First-principles data

With detailed balance with unit sticking on RPBE//rev-vdW-DF2, we obtain for AlH(CH₃)Cl(ads) on RuAl(110) with Al/Ru termination (remark: the same calculation in rev-vdW-DF2 missed its lab check on binding energies) a common logarithm of the desorption rate coefficient k_des in s⁻¹ at 200 °C of -4.6, a common logarithm of the desorption rate coefficient k_des in s⁻¹ at 300 °C of -0.9 and a common logarithm of the desorption rate coefficient k_des in s⁻¹ at 400 °C of 1.7.

Calculations on the etch step (*Ge)2(*GeI)GeI + I(g) → (*Ge)2GeI2 + *GeI• (I• breaking the Ge-Ge dimer bond) on (2×1) Ge(100) with I on every dimer atom, one each (1.28 nm^2 surface supercell) with HSE06-D3(BJ)//r²SCAN+rVV10 with a ωB97M-V cluster correction (remark: not checked against measurements; a ligand bridges two atoms, which the equation doesn't show; other bonds change too; the product isn't quite the equation's; without the halogen atom's spin-orbit coupling) yield an energy change from the separated reactants to the product of 0.12 eV.

With PBEsol, we obtain for diffusion of the interstitial B along the Σ5 (210)[001] symmetric tilt grain boundary in fluorite NiSi2 (remark: not checked against measurements; a path might leave an antisite behind) an activation energy for migration along [001] of 1.71 eV and an activation energy for migration along [12̄0] of 1.71 eV.

Calculations on the reaction SiH4* + Cl* → SiH3* + HCl* on Si-terminated NbSi2(10-12) precovered with 9.1 Cl per nm² (1.53 nm² cell) with RPBE//rev-vdW-DF2 (remark: the surface itself rearranges; an adsorbed state may be short-lived; the layer rearranges into a higher form than its reference, and a lower one may exist; the layer has a lower arrangement that the search missed; the barrier may be too high, as the path starts above the reactants' lowest state; the search may have missed a lower arrangement of the layer; may include a further rebuilding of the surface) yield a barrier height from the separately adsorbed reactants of 3.72 eV.